Calculated properties

compound	space group	case	method	remark	result
rhombohedral Bi2Se3	R-3m	Ba on Bi's site, with the pure elements as reservoirs	r²SCAN+rVV10 with HSE06 band edges	not checked against measurements	formation energy with Fermi level in mid gap -3.03 eV; most stable charge with Fermi level in mid gap -1 e
Cu2O	Pn-3m	Nb on Cu's site, with the pure elements as reservoirs	rev-vdW-DF2 with HSE06 band edges	not checked against measurements	formation energy with Fermi level in mid gap 0.11 eV; most stable charge with Fermi level in mid gap 0.00 e
2H-MoSe2	P63/mmc	Ca_Mo defect, using elemental reference phases for the atomic chemical potentials	rev-vdW-DF2 with HSE06 band edges	not checked against measurements	formation energy with Fermi level in mid gap 1.67 eV; most stable charge with Fermi level in mid gap -1 e
Ta3N5	Cmcm	Au_i defect, using elemental reference phases for the atomic chemical potentials	r²SCAN with HSE06 band edges	a lower state may be missing; not checked against measurements	formation energy with Fermi level in mid gap 1.95 eV; most stable charge with Fermi level in mid gap 1 e
ordered Ga0.5Al0.5Sb	P-4m2	Pb_Ga defect, chemically ordered alloy, elemental reservoirs (Δμi = 0 for all species)	hybrid DFT (HSE06)	not checked against measurements	formation energy with Fermi level in mid gap 1.28 eV; most stable charge with Fermi level in mid gap 1 e; formation energy with Fermi level at valence band top (charge +1) 0.74 eV
ordered AlSb0.125As0.875	F-43m	Ag_i defect, chemically ordered alloy, elemental reservoirs (Δμi = 0 for all species)	r²SCAN with HSE06 band edges	a lower state may be missing; not checked against measurements	formation energy with Fermi level in mid gap 1.69 eV; most stable charge with Fermi level in mid gap 1 e
ordered Mg0.25Zn0.75Se	P-43m	Ca_Zn defect, chemically ordered alloy, elemental reservoirs (Δμi = 0 for all species)	rev-vdW-DF2 with HSE06 band edges	not converged with the cell's size; not checked against measurements	formation energy with Fermi level in mid gap -1.62 eV; most stable charge with Fermi level in mid gap 0.00 e
ferroelectric LiTaO3	-	Ga_Li defect, using elemental reference phases for the atomic chemical potentials	hybrid DFT (HSE06)	not checked against measurements	formation energy with Fermi level in mid gap 0.06 eV
ordered Mg0.5Zn0.5Se	P-4m2	Ru_Zn defect, chemically ordered alloy, elemental reservoirs (Δμi = 0 for all species)	r²SCAN+rVV10 with HSE06 band edges	not checked against measurements	formation energy with Fermi level in mid gap 3.37 eV; most stable charge with Fermi level in mid gap 0.00 e
C-type Dy2O3	-	Br_O defect, using elemental reference phases for the atomic chemical potentials	r²SCAN with HSE06 band edges	not converged with the cell's size; the guest's 4f shell is frozen; not checked against measurements	formation energy with Fermi level in mid gap 3.99 eV; most stable charge with Fermi level in mid gap 1 e
WO3	P21/c	Pd_W defect, using elemental reference phases for the atomic chemical potentials	hybrid DFT (HSE06)	a hybrid suits this metal reservoir poorly; not checked against measurements	formation energy with Fermi level in mid gap 10.34 eV; most stable charge with Fermi level in mid gap -2 e; formation energy with Fermi level at valence band top (charge +1) 9.27 eV; formation energy with Fermi level at valence band top (charge -2) 13.50 eV; formation energy with Fermi level at valence band top (charge -3) 15.77 eV
hexagonal La2O3	-	Co_La defect, using elemental reference phases for the atomic chemical potentials	hybrid DFT (HSE06)	a hybrid suits this metal reservoir poorly; not checked against measurements	formation energy with Fermi level in mid gap 5.71 eV; most stable charge with Fermi level in mid gap -1 e; formation energy with Fermi level at valence band top (charge +4) 2.69 eV; formation energy with Fermi level at valence band top (charge +3) 3.38 eV; formation energy with Fermi level at valence band top (charge +1) 5.25 eV; formation energy with Fermi level at valence band top (charge 0) 6.23 eV
ordered Mg0.5Zn0.5O	Pmc21	Cl_O defect, chemically ordered alloy, host site 2a with 2 Mg/2 Zn coordination, d_avg = 1.98 Å, Δμ = 0 relative to the pure elements	rev-vdW-DF2 with HSE06 band edges	not converged with the cell's size; not checked against measurements	formation energy with Fermi level in mid gap 1.24 eV; most stable charge with Fermi level in mid gap 1 e
InAl3As4	P-43m	Nb on Al's site, an ordered alloy, with the pure elements as reservoirs	r²SCAN with HSE06 band edges	not checked against measurements	formation energy with Fermi level in mid gap 2.02 eV; most stable charge with Fermi level in mid gap 0.00 e
GaAl3P4	P-43m	Er on Ga's site, an ordered alloy, with the pure elements as reservoirs	rev-vdW-DF2 with HSE06 band edges	the guest's 4f shell is frozen; not checked against measurements	formation energy with Fermi level in mid gap -0.21 eV; most stable charge with Fermi level in mid gap 0.00 e
BiSbTe3	P2/m	Ir on Bi's site, an ordered alloy, with the pure elements as reservoirs	r²SCAN+rVV10 with HSE06 band edges	an unsure finite-size correction; not checked against measurements	formation energy with Fermi level in mid gap 0.73 eV; most stable charge with Fermi level in mid gap 0.00 e